- Ge₃Si₁₁ (space group R3m), substitutional Al on the Si site (Al_Si) (site 1 of 11), 1 of 33 replaced: GFN1-xTB (tight binding) computed gap between filled and empty levels 0.000 eV
- (001)-oriented B1 ZnO surface, thickness t = 4.3 Å: DFT (PBEsol) mean distance to the nearest neighbour 2.113 Å, distance between the film's outermost nuclei 2.193 Å, shortest distance between two atoms 2.113 Å
- (112̄0)-oriented ordered In₀.₅Ga₀.₅N surface (space group P3m1), thickness t = 10.1 Å: DFT (PBEsol) surface energy 1.36 J/m²
- (112̄0)-oriented BaAg₂Ga surface (space group R3̄m), thickness t = 4.6 Å: optB88-vdW (remark: doubtful: it includes the strain energy of another functional's geometry) surface energy 0.78 J/m²
- Ba₂SnO₄ (space group Pbam), substitutional Ga on the Sn site (Ga_Sn), 1 of 4 replaced: r2SCAN meta-GGA substitution energy 1.36 eV
- (112̄0)-oriented MgCdZnO₃ surface (space group P3m1), thickness t = 9.4 Å: DFT (PBE) surface energy 1.24 J/m²
- AlOF (space group Pmmn), sheet, N = 2 layers: PBEsol+D3(BJ) ionization energy 8.00 eV
- AlB₃P₄ (space group P4̄3m): DFT-LDA (remark: doubtful) static dielectric constant 10.3